## strontium manganese fluoride (SrMn2F6) (C2/m), Cr(Mn), 1 out of 8
r2SCAN results
remark: not the ground state
net spin magnetization integrated over the cell: 39 Bohr magnetons
largest atomic spin magnetic moment: 4.380 Bohr magnetons

## Fe2P2O7 (C2/m), neutral O vacancy (site 1 of 3), 33-atom cell
PBEsol+SOC results
net spin magnetization integrated over the cell: 23.99 Bohr magnetons
largest atomic spin magnetic moment: 3.664 Bohr magnetons
maximum magnitude of the site-projected orbital moment: 0.111 Bohr magnetons

## GaB4P4Sb (I-4), neutral V(Sb), 40-atom simulation cell
LDA results
remark: doubtful
net spin magnetization integrated over the cell: 0.386 Bohr magnetons
largest atomic spin magnetic moment: 0.067 Bohr magnetons

## ferroelectric LiNbO3 (R3c), neutral F interstitial, 40-atom cell
TASK results
net spin magnetization integrated over the cell: 1 Bohr magnetons
largest atomic spin magnetic moment: 0.490 Bohr magnetons

## GaS (R-3m), Zr substituting for Ga, 1 in 14
r2SCAN+D3(BJ) results
net spin magnetization integrated over the cell: 1 Bohr magnetons
largest atomic spin magnetic moment: 0.454 Bohr magnetons

## zinc molybdenum oxide (ZnMoO4) (P2/c), Cu(Zn), 1 out of 4
r2SCAN+rVV10 results
net spin magnetization integrated over the cell: 1 Bohr magnetons
largest atomic spin magnetic moment: 0.704 Bohr magnetons

## Sn3PtS5Se3 (Pm), P(S) (site 1 of 5), 1 out of 10
PBEsol+SOC results
remark: doubtful: the moment doesn't fit the electron count, so bands are partly filled on this k-mesh
net spin magnetization integrated over the cell: 0.860 Bohr magnetons
largest atomic spin magnetic moment: 0.158 Bohr magnetons
maximum magnitude of the site-projected orbital moment: 0.003 Bohr magnetons

## orthorhombic CaZrO3, K(Zr), 1 out of 8
r2SCAN results
net spin magnetization integrated over the cell: 3 Bohr magnetons
largest atomic spin magnetic moment: 0.642 Bohr magnetons

## chalcopyrite CuGaSe2 (I-42d), Hf(Cu), 1 out of 8
r2SCAN results
remark: doubtful: the moment doesn't fit the electron count, so bands are partly filled on this k-mesh
net spin magnetization integrated over the cell: 1.645 Bohr magnetons
largest atomic spin magnetic moment: 0.522 Bohr magnetons

## Ni2SiO4 (Fd-3m), Fe substituting for Ni, 1 in 8
PBEsol results
net spin magnetization integrated over the cell: 18 Bohr magnetons
largest atomic spin magnetic moment: 3.600 Bohr magnetons

## strontium iron aluminum oxide (Sr2FeAlO6) (P4/mmm), neutral V(Sr), 40-atom simulation cell
r2SCAN results
remark: doubtful
net spin magnetization integrated over the cell: 17.68 Bohr magnetons

## Cs4HCl2Br (P2/m), neutral Cs vacancy (next to 1 Br, 3 Cl and 2 H), 32-atom cell
r2SCAN results
net spin magnetization integrated over the cell: 1 Bohr magnetons
largest atomic spin magnetic moment: 0.314 Bohr magnetons

## RbMnCl2Br (I4/mcm), neutral Cl vacancy, 30-atom cell
SOGGA results
remark: doubtful
net spin magnetization integrated over the cell: 0.035 Bohr magnetons
largest atomic spin magnetic moment: 4.179 Bohr magnetons

## BaMnAs2O8 (C2/m), neutral H interstitial, 36-atom cell
r2SCAN results
remark: not the ground state
net spin magnetization integrated over the cell: 10 Bohr magnetons
largest atomic spin magnetic moment: 3.346 Bohr magnetons

## hcp Co (P63/mmc), Ge substituting for Co, 2.78% Ge
PBEsol results
remark: doubtful: the k-mesh, or the interpolation on it, may be too coarse
net spin magnetization integrated over the cell: 53.93 Bohr magnetons
largest atomic spin magnetic moment: 1.665 Bohr magnetons

## beta-InSe, W(Se), 1 out of 16
rVV10 results
net spin magnetization integrated over the cell: 2 Bohr magnetons
largest atomic spin magnetic moment: 1.183 Bohr magnetons

## In3Al4As4Sb3 (Cm), neutral In(Sb) (site 1 of 3), 42-atom simulation cell
r2SCAN+D4 results
remark: doubtful: the moment doesn't fit the electron count, so bands are partly filled on this k-mesh
net spin magnetization integrated over the cell: 1.111 Bohr magnetons
largest atomic spin magnetic moment: 0.152 Bohr magnetons

## InS (Pnnm), Ti substituting for In, 25% Ti
PBEsol results
net spin magnetization integrated over the cell: 0.976 Bohr magnetons
largest atomic spin magnetic moment: 0.621 Bohr magnetons

## hexagonal perovskite BaNiO3, Mo(Ni), 1 out of 6
PBEsol+SOC results
net spin magnetization integrated over the cell: 1.999 Bohr magnetons
largest atomic spin magnetic moment: 0.618 Bohr magnetons
maximum magnitude of the site-projected orbital moment: 0.047 Bohr magnetons

## LaH2Cl, neutral Cl vacancy in a sheet, 72-atom cell
PBEsol results
net spin magnetization integrated over the cell: 1 Bohr magnetons
largest atomic spin magnetic moment: 0.052 Bohr magnetons

## Fe3CoPtNi3 (Fmmm), Cu substituting for Ni (site 1 of 3), 16.7% Cu
LDA results
remark: doubtful
net spin magnetization integrated over the cell: 21.87 Bohr magnetons

## ilmenite-type ZnSnO3, Cd(Sn), 12.5% Cd doping
r2SCAN results
net spin magnetization integrated over the cell: 2 Bohr magnetons
largest atomic spin magnetic moment: 0.247 Bohr magnetons

## magnesium boride (MgB4) (Pnma), Ta(Mg), 1 out of 8
PBEsol+SOC results
remark: doubtful: the moment doesn't fit the electron count, so bands are partly filled on this k-mesh
net spin magnetization integrated over the cell: 0.692 Bohr magnetons
largest atomic spin magnetic moment: 0.294 Bohr magnetons
maximum magnitude of the site-projected orbital moment: 0.117 Bohr magnetons

## NaNpCO5 (Pmn21), neutral V(O) (site 3 of 4), 32-atom simulation cell
r2SCAN results
net spin magnetization integrated over the cell: 10 Bohr magnetons
largest atomic spin magnetic moment: 3.625 Bohr magnetons

## fergusonite LuNbO4, Ru(Nb), 12.5% Ru doping
r2SCAN results
net spin magnetization integrated over the cell: 1 Bohr magnetons
largest atomic spin magnetic moment: 0.542 Bohr magnetons

## wurtzite BeO (P63mc), Si substituting for O, 1 in 24
r2SCAN-L results
net spin magnetization integrated over the cell: 2 Bohr magnetons
largest atomic spin magnetic moment: 0.542 Bohr magnetons

## copper cobalt tin selenide (Cu2CoSnSe4) (I-42m), Hg(Cu), 1 out of 8
r2SCAN results
remark: doubtful
net spin magnetization integrated over the cell: 0.001 Bohr magnetons
largest atomic spin magnetic moment: 2.279 Bohr magnetons

## wolframite-type GaTaO4, Pd(Ta), 1 out of 4
r2SCAN results
net spin magnetization integrated over the cell: 1 Bohr magnetons
largest atomic spin magnetic moment: 0.261 Bohr magnetons

## RbMgBO3 (P213), neutral Li(i), 24-atom simulation cell
r2SCAN results
net spin magnetization integrated over the cell: 1 Bohr magnetons
largest atomic spin magnetic moment: 0.099 Bohr magnetons

## PrSF (P4/nmm), O(F), 12.5% O doping
HSE06 results
remark: doubtful
net spin magnetization integrated over the cell: 15.75 Bohr magnetons
largest atomic spin magnetic moment: 1.900 Bohr magnetons

## spinel ZnGa2O4 (Fd-3m), Ti substituting for Zn, 12.5% Ti
r2SCAN results
remark: doubtful: the moment doesn't fit the electron count, so bands are partly filled on this k-mesh
net spin magnetization integrated over the cell: 1.484 Bohr magnetons
largest atomic spin magnetic moment: 1.101 Bohr magnetons

## SnS2 (I41/amd), As substituting for S, 1 in 16
LDA results
remark: doubtful
net spin magnetization integrated over the cell: 0.333 Bohr magnetons
largest atomic spin magnetic moment: 0.062 Bohr magnetons